Q: What does r²SCAN on r²SCAN+rVV10 geometries give for a T-phase (P42/nmc) ZrO2 (101) film with 6 layers of metal ions and vacuum on both sides (indexed on a 3.6 × 3.6 × 5.2 Å cell, bare, doped with 1 Ge for Zr per 45 Å² cell, dopants in the second cation layer) (remark: not checked against measurements)?
A: The ΔE_sol(Ge) (rutile GeO2 in, monoclinic ZrO2 out) is 0.171 eV per Ge and the change in vacuum-level offset upon doping (face nearer the dopants minus far face) is -0.22 eV.